First-principles data

Formula & System & Functional & Remark & Log10 of the rate constant of molecular desorption in s⁻¹ (150 °C) \\
\hline
a-SiO$_{2}$ slab with 4.1 surface OH per nm² & tricarbonyl(trimethylenemethane)ruthenium adsorbed on a full inhibitor layer of HCOOH (bound by HCOOH + OH* → CHO2* + H2O; 4.1 per nm²), 1.45 nm² cell & transition-state theory on r2SCAN+rVV10 & not checked against measurements; one patch of a glass that a learned potential made; the slab has a lower form; with estimated vibrations & 12.5 \\
bare Ru(0001) & tricarbonyl(trimethylenemethane)ruthenium adsorbed on a full inhibitor layer of 1,2,4-triazole (bound by triazole → C2H3N3*; 3.8 per nm²), 1.57 nm² cell & transition-state theory on rev-vdW-DF2//r2SCAN+rVV10 & not checked against measurements; the adsorbed precursor has a lower state, perhaps behind a barrier; with estimated vibrations & 12.1 \\